- HfO2(-111) (monoclinic, clean surface), one impact of a neutral 25 eV Cl atom, incident along the normal, on a line that passes 0.80 Å from O 1.2 Å below the top and 1.59 Å from Hf 1.2 Å below the top, slab at 0 K, at the moment of the greatest force on the projectile: r2SCAN molecular dynamics (remark: one trajectory, not a mean) instantaneous force on the projectile 28.6 eV/Å, projectile–O nearest-neighbor distance 1.50 angstrom, projectile depth d below the host's uppermost atom (d < 0 above it) 0.39 angstrom, kinetic energy of the projectile 7.26 eV
- MoS2 in the monolayer limit, one impact of a neutral 50 eV Ar atom, incident along the normal, aimed at a point 0.1 Å from the highest atom, which is S, on a line that passes 0.10 Å from S at the top and 1.73 Å from Mo 1.6 Å below the top, slab at 0 K, at the moment of the greatest force on the projectile: r2SCAN molecular dynamics (remark: one trajectory, not a mean) instantaneous force on the projectile 74.3 eV/Å, projectile–S nearest-neighbor distance 1.35 angstrom, projectile depth d below the host's uppermost atom (d < 0 above it) -1.09 angstrom, kinetic energy of the projectile 14.97 eV
- W(100) without adsorbates, one impact of a neutral 25 eV He atom, incident along the normal, on a line that passes 0.77 Å from W at the top and 1.23 Å from W 1.5 Å below the top, slab at 0 K, at the moment of the greatest force on the projectile: r2SCAN molecular dynamics (remark: one trajectory, not a mean) instantaneous force on the projectile 97.4 eV/Å, projectile–W nearest-neighbor distance 1.01 angstrom, projectile depth d below the host's uppermost atom (d < 0 above it) -0.10 angstrom, kinetic energy of the projectile 1.52 eV
- Pt(111) without adsorbates, one impact of a neutral 6.8 eV Xe atom, incident axis tilted 30° from the surface normal, two top-layer Pt atoms 1.18 and 1.58 Å off axis, slab T = 0 K, at the time step of largest force on the projectile: r2SCAN molecular dynamics (remark: one trajectory, not a mean) instantaneous force on the projectile 13.3 eV/Å, projectile–Pt nearest-neighbor distance 2.13 angstrom, projectile depth d below the host's uppermost atom (d < 0 above it) -1.84 angstrom, kinetic energy of the projectile 2.51 eV